Crystal, Symmetry, System, Theory, Remark, Result
HfSiO4, "I41/amd, tetragonal", B_{O}, DD-RSH-CAM, a charge may not be stable, zero-phonon line for hole capture in charge state +2 4.86 eV; Franck-Condon shift dFC for capture of a hole by a center of charge +2 2.16 eV; mean phonon energy Eph for capture of a hole by the +2 charge state 83 meV; lower limit of the Huang-Rhys parameter for hole capture at q = +2 26.1; classical NMP hole-capture barrier (initial charge state +2) 0.85 eV; luminescence peak if a centre of charge +2 captures a hole radiatively 2.71 eV
beta-Si3N4, -, La_{Si}, DD-RSH-CAM, the carriers may be the host's own; this method missed its lab check on levels, zero-phonon line (ZPL) for electron capture at q = 0 4.24 eV; reorganisation energy λ for electron capture by a centre of charge 0 1.01 eV; mean energy of the phonons coupled to electron capture by a center of charge 0 100 meV; lower-bound Huang-Rhys factor for capture of an electron by the defect with charge 0 10.2; classical barrier for nonradiative electron capture in the 0 charge state 2.59 eV; vertical emission energy for radiative electron capture by the 0 state 3.23 eV